monoclinic BaSr$_{2}$NiO$_{4}$ in C2/c, No. 15, under 7.5 GPa by rev-vdW-DF2 -> largest local magnetic moment (spin contribution) 1.238 μ_B
CuSnF6 in P-1 by r2SCAN+rVV10 -> largest local magnetic moment (spin contribution) 0.817 μ_B